{"compound": "Nb10Si7", "space_group": "P-31m", "system": "Ga substituting for Si (6-fold site), 1 in 14", "method": "r²SCAN", "substitution energy [eV]": 0.84}
{"compound": "ZnTa2Cl6", "space_group": "C2/m, no. 12", "method": "HSE06+D3(BJ)", "remark": "doubtful: it includes the strain energy of another functional's geometry", "formation energy [eV/atom]": -1.10}
{"compound": "GaInSTe", "space_group": "R3m, no. 160", "system": "two-dimensional (2D) nanosheet, N = 3 layers", "method": "HISS", "remark": "doubtful", "ionization energy [eV]": 6.68}
{"compound": "Zn2Cd2KAs3", "space_group": "R-3m, no. 166", "system": "substitutional selenium on the arsenic site (4-fold site), sublattice concentration 1/12", "method": "r2SCAN+D3(BJ)-ATM", "remark": "doubtful", "substitution energy [eV]": -0.02}
{"compound": "Ru2LaSrGe2", "space_group": "P4mm, no. 99", "system": "neutral strontium vacancy, supercell of 24 atoms", "method": "r2SCAN+SOC", "density of states within about 0.4 eV of the Fermi level [states/eV per atom]": 0.504}
{"compound": "(010)-oriented W6NbTa surface", "space_group": "Imm2, no. 44", "system": "11.2 Å thick film", "method": "HSE12s", "remark": "doubtful: it includes the strain energy of another functional's geometry", "surface energy [J/m2]": 3.57}
{"compound": "Cs5CuBi2", "space_group": "R-3m", "system": "neutral Bi vacancy, 32-atom cell", "method": "r2SCAN+D4", "net spin moment of the cell [μB]": 1, "largest spin moment on one atom [μB]": 0.062}
{"compound": "MnPt3Ni8", "space_group": "P2/m", "system": "neutral Ni-on-Pt antisite (next to 12 Ni), 24-atom cell, from the pure elements", "method": "r²SCAN", "formation energy [eV]": 0.62}
{"compound": "MoTa2", "space_group": "P-3m1, no. 164", "method": "GGA-PBEsol", "density of states within about 0.4 eV of the Fermi level [states/eV per atom]": 0.961}
{"compound": "CuAl2-type NiTa2", "system": "substitutional gallium on the nickel site, sublattice concentration 1/8", "method": "GGA-PBEsol", "substitution energy [eV]": 0.16}
{"compound": "CoFe6MnB4", "space_group": "Cmm2, no. 35", "system": "neutral cobalt-on-iron antisite defect (next to 4 B, 1 Co, 7 Fe and 3 Mn), 36-atom supercell, elemental reference states", "method": "r²SCAN", "formation energy [eV]": 0.04}
{"compound": "Pd3PtLa4", "space_group": "Pmm2, no. 25", "method": "r²SCAN", "bulk modulus [GPa]": 74}
{"compound": "Sn2Ag3Ni3", "space_group": "R-3m, no. 166", "method": "MACE-MPA-0 (machine-learned potential)", "volume [Å³/atom]": 16.6}
{"compound": "(10-11)-oriented Cu2Ir3 surface", "space_group": "R-3m, no. 166", "system": "9.2 Å thick film", "method": "HSE", "work function [eV]": 5.06}
{"compound": "(10-10)-oriented CoLa2Ba surface", "space_group": "P-3m1, no. 164", "system": "10.5 Å thick film", "method": "r2SCAN+rVV10", "density of states within about 0.2 eV of the Fermi level [states/eV per atom]": 1.118}
{"compound": "silver thioarsenate (Ag3AsS4)", "space_group": "I-42m, no. 121", "system": "substitutional bismuth on the sulfur site, sublattice concentration 1/32", "method": "PBEsol+D3(BJ)", "remark": "doubtful: the moment doesn't fit the electron count, so bands are partly filled on this k-mesh", "net spin moment of the cell [μB]": 0.769, "largest spin moment on one atom [μB]": 0.257}
{"compound": "RuMoNb2", "space_group": "Fm-3m, no. 225", "system": "neutral nitrogen in an interstitial position, 32-atom supercell, elemental reference states", "method": "HSE", "remark": "doubtful: it includes the strain energy of another functional's geometry", "formation energy [eV]": -0.22}
{"compound": "(100)-oriented CuCsF3 surface", "space_group": "P4/mbm, no. 127", "system": "9.7 Å thick film", "method": "DFT-LDA", "remark": "doubtful: it includes the strain energy of another functional's geometry", "surface energy [J/m2]": 0.45}
{"compound": "MgCd3Se3Te", "space_group": "P3m1", "system": "(11-20) surface, 10.9 Å film", "method": "MACE-MPA-0 (machine-learned potential)", "surface energy [J/m2]": 0.23}
{"compound": "Al11MnLa", "space_group": "P-1, no. 2", "system": "substitutional mercury on the aluminum site (next to 10 Al), sublattice concentration 1/22", "method": "r²SCAN", "substitution energy [eV]": 0.63}
{"compound": "Mn2Ti3Hf", "space_group": "P4/mmm, no. 123", "method": "PET-OMat-S (machine-learned potential)", "shear modulus (Hill average) [GPa]": 36.57, "Young's modulus (Hill average) [GPa]": 99.91, "elastic constant C11 [GPa]": 231.1, "elastic constant C12 [GPa]": 83.36, "elastic constant C13 [GPa]": 83.40, "elastic constant C33 [GPa]": 169.0}
{"compound": "(100)-oriented RhLaGeO surface", "space_group": "P4/nmm, no. 129", "system": "6.2 Å thick film", "method": "GGA-PBEsol", "density of states within about 0.2 eV of the Fermi level [states/eV per atom]": 0.402}
{"compound": "HfVSe3Te", "space_group": "Pm", "method": "rev-vdW-DF2", "remark": "doubtful: the cell isn't fully relaxed", "calculated band gap [eV]": 0.00}
{"compound": "NaCd2InS4", "space_group": "I-42m", "system": "(100) surface, 12.1 Å film", "method": "GGA-PBEsol", "ionization energy [eV]": 5.79}